DFT results

Crystal; Space group; Method; Remark; Refractive index; Birefringence
orthorhombic CsPbBr3; Pnma; DFT-LDA; "it relaxed far from the starting structure; of the electrons alone, at long wavelengths"; 2.20; 0.112